Within HISS, the vacancy-Ca pair (V(O)–Ca(Hf)) in baddeleyite-type HfO₂ (O site with 3 Hf ligands, mean bond length 2.08 Å, net spin moment 0 μB when the charge is 0 and 1 μB when it is -1, metastable geometry at charge -1) (remark: such values missed their lab check) is found to have a vertical emission energy for radiative electron capture at charge state 0 of 0.12 eV and a vertical absorption energy for exciting an electron from the defect at charge -1 to the conduction band of 3.00 eV.

O on Si's site in diamond cubic Si [Fd-3m] (net spin 1 μB at charge +1 and 0 μB at charge 0) was studied in r2SCAN (remark: it has rearranged away from the named sites; a lower electronic state was found; one charge would lose its carrier to a band; such energies were too low in their lab check), where its vertical emission energy for radiative electron capture at charge state +1 equals 0.63 eV and its vertical hole photoionization energy of the defect in charge state +1 equals 0.14 eV.

Substitutional Tc on the Al site (Tc(Al)) in AlN (net magnetization 2 μB (q = +2), 1 μB (q = +1)) was studied in HSE06 (remark: such energies were too low in their lab check), where its vertical emission energy for radiative electron capture at charge state +2 equals 3.04 eV, its vertical absorption energy for exciting an electron from the defect at charge +1 to the conduction band equals 4.44 eV, its vertical emission energy for recombination of a valence band hole with the defect in charge state +1 equals 1.16 eV and its vertical hole photoionization energy of the defect in charge state +2 equals 2.55 eV.

The B-As pair (B(C)–As(Si)) in 4H-SiC (on the quasi-cubic site of C and the quasi-cubic site of Si, net spin 1 μB at charge +1 and 0 μB at charge 0) was studied in DD-r²SCAN (remark: such values missed their lab check), where its vertical emission energy for radiative electron capture at charge state +1 equals 2.89 eV and its vertical hole photoionization energy of the defect in charge state +1 equals 0.61 eV.

Within HISS, the vacancy-Ca pair (V(O)–Ca(Ga)) in β-Ga₂O₃ (Ga site with 6 O neighbours at a mean 2.00 Å and O site with 3 Ga neighbours at a mean 1.87 Å, magnetic moment 1 μ_B at q = 0 and 0 μ_B at q = -1, metastable configuration at q = 0) (remark: one charge is never the lowest (negative U); such values missed their lab check) is found to have a vertical emission energy for radiative electron capture at charge state 0 of 0.82 eV and a vertical absorption energy for exciting an electron from the defect at charge -1 to the conduction band of 3.97 eV.

An oxygen–indium divacancy (V(O)–V(In)) in bixbyite In₂O₃ (In site with 6 O ligands, mean bond length 2.19 Å, net spin moment 1 μB when the charge is 0 and 0 μB when it is -1) was studied in r2SCAN (remark: one charge is never the lowest (negative U); the host also self-traps holes; such energies were too low in their lab check), where its vertical emission energy for recombination of a valence band hole with the defect in charge state -1 equals 0.23 eV and its vertical hole photoionization energy of the defect in charge state 0 equals 1.63 eV.

Within HISS, the vacancy-Mg pair (V(O)–Mg(Hf)) in HfZrO₄ [Pc, no. 7] (O site, 2 Hf + 1 Zr neighbours at a mean 2.11 Å, net moment 1 μB at charge +1 and 0 μB at charge 0) (remark: one charge is never the lowest (negative U); such values missed their lab check) is found to have a vertical emission energy for radiative electron capture at charge state +1 of 3.65 eV.

Substitutional Bi on the Y site (Bi(Y)) in cubic Y₂O₃ [Ia3̄, no. 206] (Y site with 6 O ligands, mean bond length 2.28 Å, net spin moment 1 μB when the charge is -1 and 0 μB when it is -2, metastable geometry at charge -2) was studied in DD-r²SCAN (remark: one charge is never the lowest (negative U); such values missed their lab check), where its vertical emission energy for radiative electron capture at charge state -1 equals 0.11 eV and its vertical absorption energy for exciting an electron from the defect at charge -2 to the conduction band equals 2.76 eV.